crystal, system, method, remark, result
Ru(0001) clean surface, "reaction W(CO)5* → W(CO)4* + CO* (further dissociation; following W(CO)6 → W(CO)5* + CO*; the grafted W is bonded to four Ru of the surface), surface supercell of 1.01 nm²", r2SCAN+rVV10, not checked against measurements; the saddle may be that of another motion, "barrier height with respect to an intermediate 0.33 eV; barrier for the reverse reaction 0.05 eV; overall activation energy, largest rise from any state to a later one 0.33 eV"
"Si(111), with one H on each top Si atom", "etch step (*Si)3SiH + F(g) → (*Si)3Si• + HF(g) (F• taking H), 1.15 nm² cell", r2SCAN+rVV10, this method missed its lab check on barriers; a lower path may exist; no saddle was found; semilocal DFT tends to lower or remove radicals' barriers, "activation energy relative to the start of the reaction path 0.00 eV; overall reaction barrier, taken as the greatest climb from any state to a later one on the energy profile including desorption 0.18 eV"
a-SiO₂ (4.1 OH/nm²), "reaction Ru(acac)2(CO)2 → Ru(acac)2(CO)* + CO (Ru(acac)2(CO)2 = bis(acetylacetonato)dicarbonylruthenium), supercell area of 1.45 nm²", HSE06-D3(BJ)//r2SCAN+rVV10, r2SCAN+rVV10 missed its lab check on barriers; one patch of a glass that a learned potential made; the slab has a lower form, transition-state energy relative to the adsorbed state 1.92 eV; ETS relative to the separated reactants 0.53 eV
clean W(110) surface, "reaction Ta(NMe2)5 → Ta(NMe2)4* + NMe2* (Ta(NMe2)5 = pentakis(dimethylamido)tantalum), supercell area of 1.13 nm²", RPBE//r2SCAN+rVV10, r2SCAN+rVV10 missed its lab check on barriers; the adsorbed molecule has a nearly broken bond, transition-state energy relative to the adsorbed state -0.05 eV
amorphous Ta2O5 with 4.7 OH per nm², "etch step *Ta + *OH + HF(g) → *Ta-F + H2O(g) (HF turning OH into H2O), at a site with one Ta that starts bonded to O at 1.88, O at 1.93, O at 1.98, O at 2.01, O at 2.02 and O at 2.14 Å, 1.27 nm² cell", HSE06-D3(BJ)//r2SCAN+rVV10, "not checked against measurements; a higher saddle may lie on the way; one patch of a glass that a learned potential made; the saddle covers only a later part of the step; the surface is metastable, as it has a lower form", ΔE‡ relative to the adsorbed reactants 0.46 eV; TS energy relative to isolated reactants -0.38 eV
"zinc-blende ZnS(110), with one H2S for each top Zn, a third of them split into SH and H", "reaction S-H* + MoO2Cl2 → S-MoO2Cl* + HCl (first ligand exchange), surface supercell of 1.22 nm²", RPBE//r2SCAN+rVV10, r2SCAN+rVV10 missed its lab check on barriers; the reference surface relaxed to a lower form, "forward reaction barrier from the adsorbed state 0.74 eV; ETS relative to separated reactants 0.95 eV; reverse activation barrier measured from the adsorbed final state 0.48 eV; energetic span of the reaction path, desorption included (largest rise from any state to a later one) 0.95 eV"
"bare WC(0001), ending in W", "reaction Hf(NMe2)4 → C8H23HfN4* + H* (by C-H scission; Hf(NMe2)4 = tetrakis(dimethylamido)hafnium), supercell area of 0.88 nm²", r2SCAN+rVV10, this method missed its lab check on barriers; crowded by its periodic images, transition-state energy relative to the adsorbed state 0.64 eV; ETS relative to the separated reactants -3.35 eV
bare TiSi₂(001) in the C54 phase, "reaction Ru(acac)2(CO)2 → Ru(acac)2(CO)* + CO* (with further changes of bonds; Ru(acac)2(CO)2 = bis(acetylacetonato)dicarbonylruthenium), supercell area of 1.57 nm²", rev-vdW-DF2//r2SCAN+rVV10, "r2SCAN+rVV10 missed its lab check on barriers; a lower path may exist; a lower, reacted state exists; includes a rearrangement of the surface; the adsorbed molecule has a nearly broken bond; the slab has a lower form", transition-state energy relative to the adsorbed state 2.34 eV
clean Cu(111) surface, "reaction SiMe3(NMe2) → SiMe3* + NMe2* (SiMe3(NMe2) = (dimethylamino)trimethylsilane), supercell area of 0.88 nm²", RPBE//r2SCAN+rVV10, r2SCAN+rVV10 missed its lab check on barriers, transition-state energy relative to the adsorbed state 2.20 eV; ETS relative to the separated reactants 2.96 eV
β-Si₃N₄(0001) terminated with 6.0 NH₂ and 6.0 NH groups per nm², "reaction N-BCl2* + N2H4 → N-BCl(NHNH2)* + HCl (co-reactant's ligand exchange; following N-H* + BCl3 → N-BCl2* + HCl; the grafted B is bonded to one NH of the surface), surface supercell of 1.50 nm²", rev-vdW-DF2//r2SCAN+rVV10, r2SCAN+rVV10 missed its lab check on barriers, "forward reaction barrier from the adsorbed state 0.55 eV; ETS relative to separated reactants -0.49 eV; reverse activation barrier measured from the adsorbed final state 0.17 eV; energetic span of the reaction path, desorption included (largest rise from any state to a later one) 0.76 eV"
otherwise clean Si(001)-2×1, "reaction I* + H* → HI(g) (recombinative desorption) at the two atoms of one dimer (Si-I and Ge-H), 2.36 nm² cell", HSE06-D3(BJ)//r2SCAN+rVV10, r2SCAN+rVV10 missed its lab check on barriers; no saddle was found, barrier height 2.64 eV
amorphous InGaZnO4 with 6.9 OH per nm², "reaction O-AlEt2* + H2O → O-AlEt(OH)* + C2H6 (co-reactant's ligand exchange; following O-H* + AlEt3 → O-AlEt2* + C2H6; the grafted Al is bonded to one O and one OH of the surface), 1.16 nm² cell", r2SCAN+rVV10, this method missed its lab check on barriers; one patch of a glass that a learned potential made; the reference surface relaxed to a lower form, forward reaction barrier from the adsorbed state 0.69 eV; ETS relative to separated reactants -0.13 eV; reverse activation barrier measured from the adsorbed final state 0.98 eV
"hydroxylated anatase TiO2(001), with 4.7 terminal OH per nm²", "reaction O-H* + ZnEt2 → O-ZnEt* + C2H6 (first ligand exchange), 1.28 nm² cell", RPBE//r2SCAN+rVV10, r2SCAN+rVV10 missed its lab check on barriers, "forward reaction barrier from the adsorbed state 0.40 eV; ETS relative to separated reactants 0.76 eV; reverse activation barrier measured from the adsorbed final state 1.75 eV; energetic span of the reaction path, desorption included (largest rise from any state to a later one) 0.76 eV"
AlN(0001) surface terminated by NH₂ on three quarters of the top Al and by NH₃ on the remaining quarter, "reaction MoCl5 → MoCl4(NH)* + Cl* (in which its Mo-Cl bond parts, with what it took from the surface in brackets), supercell area of 1.00 nm²", HSE06-D3(BJ)//r2SCAN+rVV10, r2SCAN+rVV10 missed its lab check on barriers; includes a surface proton's move; other bonds change too; the polar slab has an unscreened field, transition-state energy relative to the adsorbed state 1.72 eV
α-AlF3(01-12) at its fivefold site, "ligand transfer F* + BBr3 → Br* + BFBr2, which hands Br to a top Al atom (originally bonded to 5 F), 1.92 nm² cell", r2SCAN+rVV10, this method missed its lab check on barriers; a lower path may exist, intrinsic barrier from the adsorbed state 0.58 eV; transition state energy with respect to the separated reactants -0.56 eV; reverse reaction barrier with the products still adsorbed 0.79 eV
phosphorus-doped oxide (PSG) with 1 P per 8 Si (Si₃₂P₄O₇₄ cell), "reaction Si-O + H2 → Si-H + H-O of one molecule with one Si-O bond, for the bond that gave the lowest TS in the search", rev-vdW-DF2 on r2SCAN+rVV10 geometries, "barely checked against measurements; the glass is a bond-switching model; probably about 0.2 eV too low, to judge by coupled cluster on molecules", activation energy relative to the molecule's lowest-energy state next to the bond 2.09 eV
"amorphous Si2N2O with 1.7 NH2, 3.4 OH and 3.4 NH per nm²", "reaction O-H* + SiHCl3 → O-SiHCl2* + HCl, 1.18 nm² cell", optB88-vdW//r2SCAN+rVV10, r2SCAN+rVV10 missed its lab check on barriers; includes a surface proton's move; its edge-sharing tetrahedra may be unusually reactive; one patch of a glass that a learned potential made; the slab has a lower form, transition-state energy relative to the adsorbed state 0.32 eV
"tetragonal SrTiO₃(001) (clean, SrO-terminated)", "etch step *Sr + *OH + HBr(g) → *Sr-Br + H2O(g) (HBr turning OH into H2O, with its Br going to Sr; once the site has reacted with 1 HBr), cell area 1.21 nm²", r2SCAN+rVV10, not checked against measurements; a barrierless path may exist; a higher saddle may lie on the way; no saddle was found, activation energy from the initial state 1.13 eV
"TiN (100), bare", "reaction Mo(NMe2)4 → C8H23MoN4* + H* (by C-H scission, on the surface's metal atoms; Mo(NMe2)4 = tetrakis(dimethylamido)molybdenum) at a full inhibitor layer of butanethiol (bound by BuSH → C4H9S* + ½ H2; 5.6 per nm²), less one molecule per cell,, supercell area of 1.78 nm²", optB88-vdW//r2SCAN+rVV10, "not checked against measurements; from a constrained structure, not a true saddle; its electronic state is in doubt; the inhibitors move aside, over an unknown barrier; the reference layer relaxed to a lower form", transition-state energy relative to the adsorbed state 4.08 eV
clean Ir(111) surface, "etch step CCl4(g) → CCl (on 1 Ir) + Cl (on 1 Ir) + 2 Cl (each on 3 Ir) (CCl4 breaking its C-Cl bond), cell area 1.02 nm²", rev-vdW-DF2//r2SCAN+rVV10, not checked against measurements; a structure isn't fully relaxed, "intrinsic barrier from the adsorbed state 0.17 eV; transition state energy with respect to the separated reactants -0.37 eV; reverse activation barrier, Ea,rev 2.86 eV; overall energy barrier (largest energy rise from any state to any later state) 0.17 eV"
"hydroxylated wurtzite ZnO(0001), with 5.6 bridging OH per nm²", "reaction O-H* + Zr(NMe2)4 → O-Zr(NMe2)3* + HNMe2 (first ligand exchange), 1.08 nm² cell", rev-vdW-DF2//r2SCAN+rVV10, r2SCAN+rVV10 missed its lab check on barriers; other bonds change too; the polar slab has an unscreened field, "activation energy from the start of the reaction path 0.15 eV; ETS relative to separated reactants -2.30 eV; reverse activation barrier measured from the adsorbed final state 0.74 eV; energetic span of the reaction path, desorption included (largest rise from any state to a later one) 0.35 eV"
H-passivated Ge(001)-(2×1) with +1.5% biaxial in-plane strain, "reaction H* + H* → H2(g) (recombinative desorption; both atoms leave one Ge atom) with both atoms from the first of two neighbouring top atoms that aren't dimerised (GeH-H and GeH-H), surface supercell of 2.64 nm²", r2SCAN+rVV10, this method missed its lab check on barriers, barrier height 1.66 eV; reverse activation barrier measured from the adsorbed final state 0.66 eV
"OH-covered Cu₂O(100) (5.6 bridging OH per nm²), a model for native Cu oxide", "reaction C4H12NSi* + H2O → C4H13NOSi + H* at a full inhibitor layer of bis(dimethylamino)dimethylsilane (bound by SiMe2(NMe2)2 + H* → SiC4H12N* + C2H7N; 1.4 per nm²), supercell area of 1.43 nm²", r2SCAN+rVV10, this method missed its lab check on layers' densities and losses, "transition-state energy relative to the adsorbed state 1.75 eV; ETS relative to the separated reactants 1.06 eV; ΔE, separated reactants → adsorbed products -0.20 eV; reaction energy to the fully separated products, referenced to the separated reactants 0.88 eV; desorption energy of the gaseous by-product 1.08 eV"
Si-Co-Si trilayer termination of clean CoSi₂(111), "etch step HCl(g) → Cl (on 1 Si) + H (on 1 Co and 1 Si) (HCl breaking its H-Cl bond), cell area 1.10 nm²", rev-vdW-DF2//r2SCAN+rVV10, not checked against measurements, "intrinsic barrier from the adsorbed state 0.25 eV; transition state energy with respect to the separated reactants 0.04 eV; reverse activation barrier, Ea,rev 1.42 eV"